DFT results

Within DFT-PBEsol, the neutral point defect V_Pb in Pb2FeTaO6 (space group No. 225) (simulation box of 40 atoms) (remark: not the ground state; doubtful: the cell isn't fully relaxed) is found to have a total magnetization of the cell of 16.8 μ_B and a max. atomic spin moment ms of 3.276 μ_B.
A sheet of W2SSe2Te (space group No. 8) (1 ML) was studied in GLLB-SC, where its calculated smallest direct gap equals 2.021 eV.